Computed values

Compound	System	Functional	Remark	Isotropic part of the ⁶⁷Zn hyperfine interaction [MHz]	Principal ⁶⁷Zn HFCC (smallest in magnitude) [MHz]	⁶⁷Zn hyperfine tensor eigenvalue of second-largest magnitude [MHz]	Principal ⁶⁷Zn hyperfine coupling constant of largest magnitude [MHz]
a-InZnO (In:Zn = 1:1)	Zn atom (neighbours O at 1.92, 1.97, 2.00 and 2.18 Å; H at 1.72 Å; nearest metal Zn at 2.95 Å; 1.72 Å from the defect) at interstitial H (charge 0; as H on metal; nearest metals Zn at 1.7 Å, Zn at 1.8 Å, In at 2.4 Å, Zn at 3.2 Å and In at 3.3 Å)	LAK on r2SCAN geometries	a learned potential made the glass; the structure isn't a minimum in HSE06; the isotropic part lacks core polarization; this form is never the stable one in HSE06	-37.4	-26.1	-30.8	-55.3
non-crystalline In–Ga–Zn oxide with [In]:[Ga]:[Zn] = 1:3:2	Zn atom (neighbours O at 1.92, 1.92, 1.96 and 2.00 Å; nearest metal Zn at 2.80 Å; 2.57 Å from the defect) at an O vacancy (charge +1; the missing O was bonded to 2 In, 1 Ga and 1 Zn; nearest metals In at 1.7 Å, Ga at 1.8 Å, Zn at 2.6 Å, In at 2.6 Å and Ga at 3.7 Å)	r2SCAN	not checked against measurements; a learned potential made the glass; the isotropic part lacks core polarization; this form is never the stable one in HSE06	-9.7	-8.6	-9.8	-10.7